Computed values

compound  space group  functional  imaginary part of the interband dielectric function at 3 eV  imaginary part of the interband dielectric function at 5 eV
Sr2AgSi  P2_1/m, monoclinic  r2SCAN meta-GGA  8.9  4.5